{"compound": "Cl8 Mn1 P1", "space_group": "P4₂/n", "method": "DFT-PBE", "formation energy [eV per atom]": -0.79}
{"compound": "Eu1 O4 Pa1", "space_group": "I4₁/amd", "method": "DFT-r2SCAN", "formation energy [eV per atom]": -3.74}